Ca₄NaB₃N₆ (space group Im-3m) by r2SCAN → K0 90 GPa
SrSn(010) on a fcc Co(111) substrate by r2SCAN+rVV10 → work of separation 1.67 J/m^2, minimum atom–atom distance between film and substrate 2.70 angstrom, Φ(SrSn) − Φ(Co) -3.21 eV